Computed values

[r²SCAN] HfSi2GeO8 (Cmmm): hole conductivity effective mass (directional harmonic mean) = 1.609 m0
[r²SCAN] HgCdMgTe₃ (No. 8): lowest optical phonon frequency at Γ (imaginary shown as negative) = 27.13 cm⁻¹, lattice thermal conductivity at room temperature, averaged over x, y and z = 1.559 W/m·K, mean κ_lat of the monoisotopic crystal at room temperature = 1.569 W/m·K